Simulation summary

* bare (0001)-oriented ruthenium surface, reacted HfCp2Cl2 (split into C10H10ClHf (on Ru) and Cl (on Ru)), at a coverage of 0.99/nm²: r2SCAN on r2SCAN+rVV10 geometries (remark: other products may be lower) work function (WF) of the surface with the adsorbed species 3.39 eV